HSE06 on r2SCAN+rVV10 geometries run on tetragonal (P42/nmc) Hf0.5Zr0.5O2 with La on 6.25% of the cation sites and compensating vacancies on 1.56% of the O sites, clamped to the polar phase's (001) plane at -1% biaxial strain, in its own lowest orientation, one quasi-random Hf15Zr15La2O63 cell (remark: not checked against measurements; the tetragonal cell is distorted, and is tetragonal only on average) finished: theoretical band-gap energy (counting any defect levels) = 5.58 eV
HSE06 on r2SCAN+rVV10 geometries run on Sr-doped polar orthorhombic HfO2 (Pca2₁) with Sr on 6.25% of cation sites, compensating vacancies on 3.12% of O sites, and the dopants filling adjacent cation planes normal to b in turn, tetragonal-phase-mediated homogeneous ferroelectric switching, Hf30Sr2O62 supercell, zero external stress (remark: the tetragonal structure is no minimum here, so the path may pass by others) finished: theoretical band-gap energy (at the transition state) = 5.07 eV
DD-PBE0 on r2SCAN+rVV10 geometries run on anatase TiO2 with 2 Ga for Ti and 2 Cl for O in 8 formula units, lowest arrangement found, stress-free, space group P21 (remark: not checked against measurements; the anatase cell is probably only metastable) finished: theoretical band-gap energy = 3.83 eV
DFT-LDA run on HfO2:Nd (Pca2₁, 18.8% cation-site substitution, 4.69% of O sites vacant for charge balance), 0 GPa, Hf26Nd6O61 quasirandom supercell, single configuration (remark: not checked against measurements; the polar phase is strongly distorted; 4f levels left out) finished: theoretical band-gap energy (counting any defect levels) = 3.52 eV
HSE06 hybrid DFT run on tetragonal (P42/nmc) Hf0.5Zr0.5O2 with Ga on 6.25% of the cation sites and compensating vacancies on 1.56% of the O sites, stress-free, one quasi-random Hf15Zr15Ga2O63 cell (remark: not checked against measurements; the tetragonal cell is distorted, and is tetragonal only on average) finished: theoretical band-gap energy (counting any defect levels) = 5.79 eV
DFT (PBEsol) run on monoclinic (P21/c) ZrO2 with Lu on 18.8% of the cation sites and compensating vacancies on 4.69% of the O sites, stress-free, one quasi-random Zr26Lu6O61 cell (remark: not checked against measurements; the monoclinic phase is strongly distorted) finished: theoretical band-gap energy (counting any defect levels) = 3.64 eV
HSE06 on r2SCAN+rVV10 geometries run on HfO2:Mg (Pca2₁, 3.12% cation-site substitution, 1.56% of O sites vacant for charge balance), Hf31MgO63 SQS (one configuration), (111) film strained biaxially by 0%, collective polarization reversal with role reversal of polar and spacer layers (remark: another path to the same state is lower) finished: theoretical band-gap energy (at the transition state) = 5.66 eV
HSE06 on r2SCAN+rVV10 geometries run on wz-GaN:Mg,Ta with 25% Mg and 12.5% Ta as percentages of all cation sites, zero external stress, single Ga30Mg12Ta6N48 SQS cell, lowest-lying free (unconstrained) switching path found, 48-f.u. cell finished: theoretical band-gap energy (at the transition state) = 2.88 eV
HSE06 hybrid DFT run on wurtzite AlN with Zn on 33.3% of the cation sites and Ta on 16.7% of the cation sites, stress-free, one quasi-random Al24Zn16Ta8N48 cell (remark: this method missed its lab check) finished: theoretical band-gap energy (counting any defect levels) = 2.28 eV
HSE06 hybrid DFT run on Hf0.5Zr0.5O2 (polar orthorhombic, No. 29) doped with Y and W on 12.5% and 6.25% of the cation sites respectively, 0 GPa, Hf13Zr13Y4W2O64 quasirandom supercell, single configuration (remark: not checked against measurements) finished: theoretical band-gap energy (counting any defect levels) = 3.99 eV
DFT (PBEsol) run on rutile cell of 16 TiO2 formula units with substitution of 1 Sc for Ti and 1 F for O, lowest-energy config. found, stress = 0, SG Cm (remark: not checked against measurements) finished: theoretical band-gap energy = 1.98 eV
HSE06 on r2SCAN+rVV10 geometries run on polar orthorhombic (Pca21) ZrO2 with Ce on 6.25% of the cation sites, (111) film at -3% biaxial strain, one quasi-random Zr30Ce2O64 cell, lowest unconstrained path found for polarization reversal in 32 formula units finished: theoretical band-gap energy (at the transition state) = 4.02 eV
HSE06 on r2SCAN+rVV10 geometries run on layered hexagonal phase of AlN with a gadolinium cation fraction of 8.33%, constrained to stay flat, on a wurtzite-phase (0001) template at -2% epitaxial strain, single quasirandom Al44Gd4N48 supercell (remark: this method missed its lab check; 4f levels left out) finished: theoretical band-gap energy (counting any defect levels) = 3.82 eV
DD-PBE0 on r2SCAN+rVV10 geometries run on TiO2 (rutile), (110) film strained 50% of the way to the lattice of MoO2, space group Imma (remark: not checked against measurements) finished: theoretical band-gap energy = 3.18 eV
HSE06 hybrid DFT run on Tb-doped monoclinic Hf0.5Zr0.5O2 (P21/c) with Tb on 12.5% of cation sites and charge-compensating vacancies on 3.12% of O sites, 0 GPa, Hf14Zr14Tb4O62 quasirandom supercell, single configuration (remark: not checked against measurements; 4f levels left out) finished: theoretical band-gap energy (counting any defect levels) = 5.24 eV
HSE06 on r2SCAN+rVV10 geometries run on polar orthorhombic HfO2 (space group 29) with a cation-site Ti fraction of 6.25%, Hf30Ti2O64 SQS (one configuration), (111) film strained biaxially by 0%, collective polarization reversal with role reversal of polar and spacer layers finished: theoretical band-gap energy (at the transition state) = 5.15 eV